Computed values

Calculations on tetragonal AlMoNb2 (space group P42/mmc) with SCAN+rVV10 (remark: doubtful: it includes the strain energy of another functional's geometry) yield a ΔEf of -0.23 eV/atom.